When an isolated pair of neutral Mn and I atoms (lowest electronic state found, relative to the separate atoms) is calculated with scalar-relativistic PBE0 (remark: not checked against measurements), the interaction energy (0.7 Å apart) is 648.8 eV, the interaction energy (0.8 Å apart) is 404.1 eV, the interaction energy (0.9 Å apart) is 260.8 eV, the interaction energy (1 Å apart) is 169.8 eV, the interaction energy (1.1 Å apart) is 109.7 eV and the interaction energy (1.2 Å apart) is 72.44 eV.